{"compound": "hexagonal ThGa2 intermetallic", "space_group": "P6/mmm", "method": "r2SCAN meta-GGA", "mean Bader charge (Th) [e]": 1.57, "mean Bader charge (Ga) [e]": -0.79}
{"compound": "K3Hg2SbO6", "space_group": "C2/m", "method": "r2SCAN meta-GGA", "mean Bader charge (K) [e]": 0.84, "mean Bader charge (Hg) [e]": 0.93, "mean Bader charge (Sb) [e]": 2.93, "mean Bader charge (O) [e]": -1.22}
{"compound": "MgZr2Rh", "space_group": "P4mm", "method": "r2SCAN meta-GGA", "mean Bader charge (Mg) [e]": 1.42, "mean Bader charge (Zr) [e]": 0.33, "mean Bader charge (Rh) [e]": -2.07}
{"compound": "rhombohedral KAg2IrCl6 (potassium silver iridium chloride)", "space_group": "R-3", "method": "r2SCAN+rVV10", "mean Bader charge (K) [e]": 0.87, "mean Bader charge (Ag) [e]": 0.59, "mean Bader charge (Ir) [e]": 1.08, "mean Bader charge (Cl) [e]": -0.52}
{"compound": "monoclinic Y6RhS5 (yttrium rhodium sulfide)", "space_group": "C2/m", "method": "r2SCAN meta-GGA", "mean Bader charge (Y) [e]": 1.75, "mean Bader charge (Rh) [e]": -2.35, "mean Bader charge (S) [e]": -1.63}
{"compound": "RbMnZrS3", "space_group": "Cmcm", "method": "r2SCAN meta-GGA", "mean Bader charge (Rb) [e]": 0.83, "mean Bader charge (Mn) [e]": 1.02, "mean Bader charge (Zr) [e]": 1.99, "mean Bader charge (S) [e]": -1.28}
{"compound": "tetragonal TlInGa2Br8 (thallium indium gallium bromide)", "space_group": "I-4m2", "method": "r2SCAN+rVV10", "mean Bader charge (Tl) [e]": 0.74, "mean Bader charge (In) [e]": 0.80, "mean Bader charge (Ga) [e]": 1.41, "mean Bader charge (Br) [e]": -0.54}
{"compound": "tetragonal Ni2Pd2SnSi (nickel palladium tin silicide)", "space_group": "P4mm", "method": "r2SCAN meta-GGA", "mean Bader charge (Ni) [e]": -0.26, "mean Bader charge (Pd) [e]": -0.36, "mean Bader charge (Sn) [e]": 0.51, "mean Bader charge (Si) [e]": 0.73}
{"compound": "MgNi4Cu", "space_group": "F-43m", "method": "r2SCAN meta-GGA", "mean Bader charge (Mg) [e]": 1.63, "mean Bader charge (Ni) [e]": -0.40, "mean Bader charge (Cu) [e]": -0.03}
{"compound": "monoclinic CoCrTe4 (cobalt chromium telluride)", "space_group": "P2/m", "method": "r2SCAN+rVV10", "mean Bader charge (Co) [e]": 0.15, "mean Bader charge (Cr) [e]": 0.90, "mean Bader charge (Te) [e]": -0.26}
{"compound": "monoclinic Zn2NiMn3O8 (zinc nickel manganese oxide)", "space_group": "C2/m", "method": "r2SCAN+U", "mean Bader charge (Zn) [e]": 1.35, "mean Bader charge (Ni) [e]": 1.31, "mean Bader charge (Mn) [e]": 1.89, "mean Bader charge (O) [e]": -1.21}
{"compound": "tetragonal Mg4AuZn intermetallic", "space_group": "I422", "method": "r2SCAN meta-GGA", "mean Bader charge (Mg) [e]": 1.24, "mean Bader charge (Au) [e]": -3.02, "mean Bader charge (Zn) [e]": -1.95}